[r2SCAN+D3(BJ)] Ag2In2Se3Te [C2]: enthalpy of formation = -0.46 eV per atom
[HSE06] ZrFeRhGa intermetallic [F-43m], at a pressure of 12 GPa: calculated Eg = 0.88 eV
[PET-MAD-S 1.6 (machine-learned potential)] MgCuZn2 intermetallic [I4/mmm]: enthalpy of formation = -0.08 eV per atom
[r2SCAN] magnesium silver selenide MgAg2Se4 [I41/a]: cell volume per atom = 22.5 Å³ per atom
[HSE06] zinc sulfide [P3m1], (10-10)-plane biaxial strain: +1%: calculated minimum direct band gap = 3.185 eV, E_strained − E_unstrained = 1.671 meV per atom, average in-plane stress (tensile positive) = 1.332 GPa [experiment: unstrained ZnS (sphalerite, F-43m): band gap = 3.7 eV (0 K)]
[LDA] MgHg3Se2Te2 [P3m1], at 8 GPa: cell volume per atom = 27.0 Å³ per atom
[PBEsol] sodium lithium cobalt oxide NaLiCo2O4 [R-3m], m/n superlattice, m = 2, n = 2: average lattice thermal conductivity at 300 K = 23.11 W/mK, in-plane (⊥ c) lattice thermal conductivity at 300 K = 31.88 W/mK, κL along the c axis at 300 K = 5.561 W/mK, mean phonon thermal conductivity κph at 300 K, excluding phonon-isotope scattering = 23.33 W/mK
[AFQMC] sphalerite-type cadmium telluride: E_coh = 2.295 eV per atom [experiment: cohesive energy = 2.06 eV per atom (heats of formation)]
[PBEsol] AsIn5N2P2 [R3m]: frequency of the lowest Γ-point optical mode (negative values denote imaginary frequencies) = 31.58 cm⁻¹
[r2SCAN] indium aluminum phosphide InAl4P5 [R3m], (0001)-plane biaxial strain: +0.5%: frequency of the lowest Γ-point optical mode (negative values denote imaginary frequencies) = 55.61 cm⁻¹, average lattice thermal conductivity at 300 K = 39.10 W/mK, in-plane (⊥ c) lattice thermal conductivity at 300 K = 51.13 W/mK, mean phonon thermal conductivity κph at 300 K, excluding phonon-isotope scattering = 39.15 W/mK
[PBEsol] barium gold phosphide BaAuP [I41md]: frequency of the lowest Γ-point optical mode (negative values denote imaginary frequencies) = 55.81 cm⁻¹
[TASK] magnesium tin selenide Mg3SnSe4 [P4/mmm], cell parameters taken from Mg3SnS4: density of states within about 0.2 eV of the Fermi energy = 0.007 states/eV per atom